Computed values

Within HSE, a Si vacancy near the interface of SiO2 on Si(001) (model 3) (4.9 Å into the Si from interface 1, at a site bonded to 4 Si) (remark: one site in one model; a nearby site is lower; a lower state of another sort isn't counted; this method missed its lab check) is found to have an ε(-1/-2) − E<sub>VBM</sub>, Si of 0.82 eV, a distance of the (-1/-2) trap level below E<sub>C</sub> of Si of 0.31 eV, a thermodynamic charge-state transition energy (-1/-2) measured from the valence band top of amorphous SiO<sub>2</sub> of 4.23 eV and an E<sub>CBM</sub>(a-SiO<sub>2</sub>) − ε(-1/-2) of 3.24 eV.
interstitial hydrogen near the interface between HfSiO<sub>4</sub> and Si(001) (0.2 Å into the amorphous HfSiO4 from interface 2, the lower (001) face of Si against HfSiO4, bonded to 1 O at charge +1, bonded to 1 Si at charge -1) was studied in HSE (remark: one site in one model; this method missed its lab check), where its ε(0/-1) − E<sub>VBM</sub>, Si equals 0.71 eV, its distance of the (0/-1) trap level below E<sub>C</sub> of Si equals 0.41 eV, its thermodynamic charge-state transition energy (0/-1) measured from the valence band top of amorphous HfSiO<sub>4</sub> equals 4.04 eV and its E<sub>CBM</sub>(a-HfSiO<sub>4</sub>) − ε(0/-1) equals 1.85 eV.